Calculated properties

compound  space group  theory  remark  mixing energy relative to Ni and Fe in the Fm3̄m structure [meV/atom]
L12 Fe3Ni  Pm-3m  DFT-r2SCAN  doubtful  -544.9
L10 FeNi  No. 123  DFT-PBEsol  doubtful: the cell and its end members may not have kept one structure  -85.29